Compound; Space group; Method; G [GPa]; Young's modulus (Y) [GPa]
Hf2O3S; P21/c; DFT-r2SCAN; 90; 226
SrSiO3; Pm-3m; DFT-r2SCAN; 164; 397
Mn₂Fe₂NiBi₄; #12; DFT-r2SCAN; 21; 54
ZrRhIr₂Au₂; #12; DFT (LDA); 85; 230
RbHf₂Zr₃N₆; #164; DFT-r2SCAN; 106; 266
NaRh₂O₄; #59; DFT-r2SCAN; 35; 93
Mn₇Ni₂Al₇; #47; DFT-r2SCAN; 82; 200
Ca₆Zr₇Tc(BO₃)₁₄; #148; DFT-r2SCAN; 46; 125
CsTa₁₄Si₁₄N₃₅; #174; DFT-r2SCAN; 47; 120
Ce₈ThC₉; #139; DFT-r2SCAN; 46; 123
Ti₂W₅N₈; #65; DFT (LDA); 89; 243
Ta₈SbSe; #51; DFT-r2SCAN; 37; 93